Cs3B6H12Se4Br in P63mc, (10-10) surface, ending in half a plane of H2Br2 over 2 H, from the bulk band edges
functional: r2SCAN
EA: 1.34 eV

triclinic C11H10Cl2CuIN2S2 (100) in P-1, top layer H (out of CH), then S (out of CS), C (out of CH), H (out of CH), H, C, S, C (out of CS), C, C (out of CH) and H, from the bulk band edges
functional: r2SCAN+rVV10
EA: 2.24 eV

orthorhombic SrMgO2 (001) in Pnma, top layer O, then SrMg, from the bulk band edges
functional: HSE06
EA: 1.64 eV

AlNbO4 in P2/c, (011) surface, ending in O over Al, from the bulk band edges
functional: r2SCAN
EA: 3.47 eV

rhombohedral Cd4ZnO5 (11-20) in R3m, top layer Cd4ZnO5, then Cd4ZnO5, from the bulk band edges
functional: HSE06
EA: 5.28 eV

tetragonal MgZnSn2As4 (110) in I-4, top layer ZnSnAs2, then As, from the bulk band edges
functional: HSE06
EA: 4.50 eV

CaSe2O5 in Pbca, (001) surface, ending in O over O, from the bulk band edges
functional: HSE06
EA: 2.27 eV

monoclinic Na2CuV2O4F6·2H2O (100) in P21/c, top layer F, then Na, from the bulk band edges
functional: r2SCAN
EA: 5.24 eV

rhombohedral La3Mn2Sb3O14 (10-14) in R-3m, top layer a half-occupied layer of O, then 2 O and LaMn2Sb, from the bulk band edges
functional: HSE06
EA: 3.10 eV

monoclinic Zn2WO4 (110) in C2/c, top layer Zn, then O, from the bulk band edges
functional: r2SCAN+U
EA: 2.76 eV

trigonal Ni(OH)2 (nickel dihydroxide) in P-3m1, (10-10) slab, top layer OH, then Ni, from the bulk band edges
functional: r2SCAN+U+rVV10
EA: 0.55 eV

Rb2NaMnO4 in P21/m, (10-1) surface, ending in Rb over O, from the bulk band edges
functional: r2SCAN+U
EA: 0.95 eV